TiTaN₂ (I4₁/amd), Ru diffusion by exchange with a vacancy, alloy with ordered site occupancy, diffusing atom at a N lattice site, forming a pair with a missing N atom by PBEsol on r²SCAN geometries (remark: not checked against measurements) → solute-vacancy binding energy (positive if they attract) 0.77 eV
SiO2 on the polar faces of 4H-SiC (model 4), Si atom (bonded to 4 C at 1.78 to 1.92 Å; 1.8 Å from the defect's centre; 1.4 Å into the 4H-SiC from the interface at the C face (000-1) of 4H-SiC) at a C dangling bond (backed by three Si) (charge -1; 0.9 Å into the 4H-SiC from the interface at the C face (000-1) of 4H-SiC) in a stack by HSE06 ΔSCF (remark: atoms' shifts narrowly missed their lab check; one small model of the interface; the frozen core made Si's shifts 12% too large in test molecules) → core-level Si 2p binding-energy shift (relative to the mean line inside the 4H-SiC without the defect) -1.12 eV
IGZO (P2/m), Ag at an interstitial site, ordered-cation model, at the energy minimum of the migration pathway by DFT-HSE06 (remark: a rival form or path lies close; not checked against measurements) → lowest principal value of the elastic dipole (positive if it expands the crystal) (charge +1, Fermi level at the valence band top) 17.3 eV, middle principal value of the elastic dipole (positive if it expands the crystal) (charge +1, Fermi level at the valence band top) 19.2 eV, highest principal value of the elastic dipole (positive if it expands the crystal) (charge +1, Fermi level at the valence band top) 30.8 eV
the gas-phase dissociation BiF5⁺ → BiF4 + F⁺ by ωB97M-V//ωB97X-D3(BJ) (remark: not checked against measurements) → dissociation energy at 0 K 6.39 eV